Calculated properties

We ran DFT (PBEsol) on Fe2MnNiPt2 [P4/mmm] (remark: not the ground state) and found that its density of states within about 0.4 eV of the Fermi level is 1.024 states/eV per atom, its spin polarisation near the Fermi level is -26.51 % and its largest spin moment on one atom is 3.216 μB.
We ran hybrid DFT (HSE06) on the (110) surface of Ta4Nb2C5 [C2/m] (4.5 Å film) (remark: doubtful: it includes the strain energy of another functional's geometry) and found that its surface energy is 3.14 J/m².
When the (110) surface of TiPd [P4/mmm] (9.9 Å film) is calculated with hybrid DFT (HSE06), the work function is 4.02 eV.
When Si incorporated on the Co sublattice in Co3N [P6322] (substituted fraction x = 1/18) is calculated with DFT (r2SCAN), the substitution energy is -0.40 eV.
We ran DFT (r2SCAN) on Ga incorporated on the In sublattice in InPt7 [Fm-3m] (substituted fraction x = 1/8) and found that its lattice constant a is 7.944 Å, its mean distance from the doped site to its 12 nearest neighbours is 2.769 Å and its change in volume per atom is -0.460 %.
We ran MACE-MPA-0+D3(BJ) (machine-learned potential) on ordered Cd0.75Hg0.25S [Pm] and found that its energy of mixing from CdS and HgS in the R3m structure is 0.593 meV/atom.
We ran SevenNet-l3i5 (machine-learned potential) on CuO3V(010) surface [Cm] (film 11.0 angstroms in thickness) and found that its surface energy is 0.60 J/m².
We ran DFT (PBEsol) on Ag2AlTi(110) surface [P4/mmm] (film 4.2 angstroms in thickness) and found that its density of states within about 0.2 eV of the Fermi level is 0.834 states/eV per atom and its largest spin moment on one atom is 0.980 μB.